[r2SCAN+rVV10] CsTbS2 [P63/mmc] (remark: 4f moments left out): magnetic moment = 0.00 μB/atom
[r²SCAN] HoAlO3 [Pnma]: shear modulus = 128 GPa, Young's modulus = 321 GPa
[r²SCAN] TiTa3Si2 [Cmmm]: mean energy of a set of vacancies = 2.84 eV
[r²SCAN] Cu4Al3 [Cmcm]: volume = 12.7 Å³/atom
[r²SCAN] Co3CdN [Pm-3m], (211) surface: surface energy = 1.68 J/m2
[HSE06, on the structure from r2SCAN, of the electrons alone, at long wavelengths] Gd2O2(SO4) [C2/c]: birefringence = 0.077, refractive index = 1.861
[HSE] Na2Pb5Cl12 [C2/m]: computed band gap = 3.85 eV
[r²SCAN] Nb6Ni16Ge3As4 [I4/mmm]: formation energy = -0.36 eV/atom
[r2SCAN+U] Ni17Rh2O20 [P-1]: largest atomic moment = 1.67 μB, magnetisation = 0.00 T, lead of parallel spins over the best other order = -87 meV per magnetic atom
[r²SCAN] Gd8Lu4Al17Si3O45N3 [P1]: density = 6.24 g/cm³, energy above competing phases = 27 meV/atom, cohesive energy = 6.70 eV/atom
[HSE] SrCa3N2F2 [R-3m]: volume = 16.3 Å³/atom
[r2SCAN+rVV10] La3AlO [Pm-3m]: bulk modulus = 73 GPa
[r²SCAN] NiCuBe2 [Fm-3m], (100) surface, no spin: surface energy = 2.34 J/m2
[r²SCAN] Zr16TlPbC8Te6 [Amm2]: density = 7.74 g/cm³, energy above competing phases = 37 meV/atom, cohesive energy = 6.28 eV/atom, states at Fermi level = 0.26 per eV per atom
[r²SCAN] Sr2Ga [Pnma], (001)-oriented surface (remark: on (001), C next to Sr, H to Ga and Sr): energy of CH4's fragments side by side in r2SCAN = -0.26 eV
[r²SCAN] Co2GaGeSb [P3m1]: volume = 14.9 Å³/atom